Relaxed structures from a DFT study of gaseous Si(OMe)3(Me-amd); name: (N,N'-dimethylacetamidinato)trimethoxysilane

They can include metastable forms and fragments. An ion may have rearranged or come apart. Learned potentials proposed many of the starting structures.

The neutral form of Si(OMe)3(Me-amd) (7 C, 18 H, 2 N, 3 O and 1 Si atoms, singlet), relaxed in ωB97X-D3(BJ):
31
pbc="F F F"
Si 1.01 0.043 -0.504
C 3.515 0.574 -1.221
O 2.519 0.623 -0.215
H 3.188 1.102 -2.133
H 3.756 -0.469 -1.486
H 4.423 1.063 -0.836
C 0.329 -2.248 -1.793
O 1.218 -1.494 -0.988
H -0.294 -2.901 -1.163
H -0.333 -1.595 -2.381
H 0.927 -2.872 -2.477
C -0.453 2.039 -1.534
O 0.326 0.878 -1.733
H -0.706 2.463 -2.518
H -1.389 1.795 -1.002
H 0.095 2.805 -0.956
C -2.862 -1.233 0.035
N -1.521 -0.689 0.082
C -1.044 -0.169 1.147
C -1.748 -0.029 2.475
N 0.251 0.313 1.048
C 0.921 0.911 2.195
H -3.639 -0.465 0.201
H -3.022 -2.041 0.773
H -3.036 -1.663 -0.962
H -1.822 1.031 2.761
H -2.759 -0.451 2.436
H -1.184 -0.542 3.268
H 0.381 1.797 2.568
H 1.032 0.197 3.028
H 1.924 1.227 1.887

The cation of Si(OMe)3(Me-amd) (7 C, 18 H, 2 N, 3 O and 1 Si atoms, charge +1, doublet), relaxed in ωB97X-D3(BJ):
31
pbc="F F F"
Si -0.858 0.412 0.134
C -1.664 1.287 -2.311
O -0.679 1.157 -1.279
H -2.349 2.116 -2.079
H -1.142 1.51 -3.251
H -2.24 0.355 -2.422
C -2.326 -1.706 0.971
O -1.775 -0.9 -0.075
H -2.649 -1.085 1.821
H -3.194 -2.243 0.565
H -1.581 -2.438 1.32
C -2.444 2.166 1.428
O -1.286 1.324 1.389
H -2.364 2.962 0.672
H -3.361 1.581 1.252
H -2.496 2.622 2.425
C 4.013 -0.933 -0.497
N 2.796 -1.178 0.222
C 1.576 -0.8 -0.19
C 1.105 -1.321 -1.519
N 0.82 -0.075 0.602
C 1.416 0.414 1.863
H 3.85 -0.84 -1.584
H 4.746 -1.717 -0.269
H 4.424 0.034 -0.146
H 0.05 -1.619 -1.468
H 1.203 -0.512 -2.261
H 1.713 -2.179 -1.832
H 2.054 1.288 1.666
H 2.025 -0.388 2.306
H 0.615 0.707 2.547

The anion of Si(OMe)3(Me-amd) (7 C, 18 H, 2 N, 3 O and 1 Si atoms, charge -1, doublet), relaxed in ωB97X-D3(BJ):
31
pbc="F F F"
Si 0.564 -0.107 -0.365
C 2.988 0.574 -1.421
O 2.146 0.602 -0.311
H 2.461 0.865 -2.352
H 3.421 -0.432 -1.591
H 3.825 1.285 -1.267
C 0.352 -2.586 -1.497
O 1.154 -1.54 -1.034
H -0.359 -2.932 -0.726
H -0.233 -2.292 -2.391
H 1.004 -3.432 -1.786
C -0.381 2.143 -1.397
O -0.037 0.814 -1.666
H -0.767 2.615 -2.321
H -1.165 2.221 -0.618
H 0.491 2.732 -1.049
C -2.371 -0.826 -0.529
N -1.132 -0.784 0.201
C -1.074 -0.01 1.374
C -1.673 -0.492 2.669
N 0.255 0.428 1.302
C 0.908 1.227 2.291
H -2.669 0.156 -0.959
H -3.211 -1.171 0.108
H -2.296 -1.533 -1.372
H -1.625 0.279 3.457
H -2.732 -0.765 2.529
H -1.139 -1.398 3.041
H 0.391 2.198 2.455
H 0.972 0.722 3.278
H 1.931 1.437 1.948

The neutral form of Si(OMe)2(Me-amd) (6 C, 15 H, 2 N, 2 O and 1 Si atoms, doublet), relaxed in ωB97X-D3(BJ):
26
pbc="F F F"
Si 0.021 0.487 0.985
C -0.672 -1.383 2.711
O -0.31 -0.026 2.494
H -1.359 -1.43 3.569
H -1.175 -1.818 1.83
H 0.222 -1.987 2.941
C 0.79 2.861 0.107
O 0.422 2.049 1.211
H 1.612 2.405 -0.47
H -0.065 3.022 -0.572
H 1.121 3.837 0.493
C -2.286 0.555 -0.913
N -1.075 0.1 -0.288
C -0.092 -0.722 -0.917
C 0.111 -0.696 -2.401
N 1.012 -0.505 -0.021
C 2.053 -1.485 0.17
H -2.842 1.194 -0.211
H -2.097 1.146 -1.829
H -2.941 -0.291 -1.186
H -0.815 -0.962 -2.936
H 0.434 0.308 -2.748
H 0.887 -1.418 -2.695
H 1.656 -2.471 0.477
H 2.64 -1.632 -0.752
H 2.748 -1.137 0.949

The cation of Si(OMe)2(Me-amd) (6 C, 15 H, 2 N, 2 O and 1 Si atoms, charge +1, singlet), relaxed in ωB97X-D3(BJ):
26
pbc="F F F"
Si -0.447 0.414 0.641
C -0.835 1.711 3.033
O -0.033 1.111 2.003
H -1.897 1.712 2.752
H -0.486 2.742 3.181
H -0.693 1.14 3.961
C -2.738 -0.068 -0.74
O -2.02 0.463 0.38
H -3.802 0.157 -0.592
H -2.396 0.402 -1.676
H -2.604 -1.159 -0.802
C 0.497 -2.504 0.714
N 0.382 -1.123 0.271
C 1.051 -0.516 -0.714
C 2.069 -1.108 -1.617
N 0.624 0.754 -0.74
C 1.112 1.829 -1.587
H 0.277 -3.204 -0.105
H 1.501 -2.71 1.115
H -0.233 -2.673 1.516
H 1.701 -1.068 -2.654
H 2.293 -2.148 -1.352
H 2.992 -0.51 -1.57
H 2.127 2.137 -1.293
H 0.444 2.693 -1.48
H 1.115 1.525 -2.644

The anion of Si(OMe)2(Me-amd) (6 C, 15 H, 2 N, 2 O and 1 Si atoms, charge -1, singlet), relaxed in ωB97X-D3(BJ):
26
pbc="F F F"
Si 1.493 -0.388 -0.32
C -0.026 -0.203 -2.615
O 1.214 -0.017 -1.992
H 0.059 0.045 -3.691
H -0.811 0.449 -2.179
H -0.384 -1.249 -2.533
C 1.709 -3.026 -0.815
O 0.898 -2.025 -0.273
H 2.779 -2.885 -0.556
H 1.391 -4.013 -0.426
H 1.645 -3.061 -1.922
C -1.278 -0.541 0.565
N -0.078 0.28 0.451
C -0.155 1.594 0.864
C 0.663 2.568 0.041
N -0.832 2.101 1.842
C -1.406 1.238 2.856
H -1.341 -1.13 1.497
H -2.179 0.092 0.497
H -1.297 -1.263 -0.261
H 0.57 3.577 0.465
H 1.72 2.255 0.045
H 0.34 2.558 -1.012
H -1.492 1.817 3.793
H -0.781 0.35 3.066
H -2.423 0.878 2.614
